First-principles data

We ran r²SCAN+rVV10 on CuIn4AlSe8 (P-42m) (at 600 K) and found that its lattice thermal conductivity along the a axis within a single 100 nm grain is 1.1 W/mK, its intragrain lattice thermal conductivity along b for a grain size of 100 nm is 1.1 W/mK and its phonon thermal conductivity in the c direction inside one 100 nm grain is 0.81 W/mK. We ran r²SCAN+rVV10 on tantalum telluride (TaTe4) (P4/ncc) (300 K) (remark: metallic, and in good metals electrons carry most of the heat; the lattice part leaves out scattering by electrons, so may be too high) and found that its lattice thermal conductivity along the a axis within a single 100 nm grain is 1.5 W/mK, its intragrain lattice thermal conductivity along b for a grain size of 100 nm is 1.5 W/mK and its phonon thermal conductivity in the c direction inside one 100 nm grain is 3.1 W/mK.